First-principles data

According to r²SCAN+rVV10, BaSrMgAsP (space group Cmc2₁) has a mean electron mass of 0.54 m_e.
According to r²SCAN, Sr2LaSbO6 (space group P21/c) has a mean electron mass of 0.72 m_e.
According to r²SCAN+rVV10, RbKAg₂Br₄ (space group I222) has a mean electron mass of 0.92 m_e.
At the r²SCAN+rVV10 level, Rb₃Mg₂USe₆ (space group C2/m) shows a mean electron mass of 8.00 m_e.
At the r²SCAN level, KY(SO₄)₂ (space group P3̄) shows a mean electron mass of 2.90 m_e.
According to r²SCAN+U, Sr2YFe2GaO7 (space group Cc) has a mean electron mass of 0.55 m_e.
According to r²SCAN, LiDyO₂ (space group Pnma) has a mean electron mass of 1.00 m_e.
At the r²SCAN+rVV10 level, Cs₂BaUSe₄ (space group P2/m) shows a mean electron mass of 2.80 m_e.
According to r²SCAN+rVV10, AgRuCl₄ (space group P1̄) has a mean electron mass of 3.90 m_e.
According to r²SCAN+rVV10, C₄H₃₂Ca₃O₂₆P₂ (space group P1̄) has a mean electron mass of 4.90 m_e.
According to r²SCAN+rVV10, C₂₂H₂₈Cd₂Cl₂N₄O₆ (space group P1̄) has a mean electron mass of 2.10 m_e.
According to r²SCAN, FrHF₂ (space group I4/mcm) has a mean electron mass of 0.43 m_e.
According to r²SCAN+rVV10, Rb₃LaPu₂Se₆ (space group C2/m) has a mean electron mass of 13.00 m_e.
At the r²SCAN level, Ba₂PrRuO₆ (space group C2/m) shows a mean electron mass of 0.91 m_e.
At the r²SCAN+rVV10 level, Rb₄Au₂BiP (space group Amm2) shows a mean electron mass of 0.47 m_e.
At the r²SCAN level, BaY₂PtO₅ (space group P4/mbm) shows a mean electron mass of 2.30 m_e.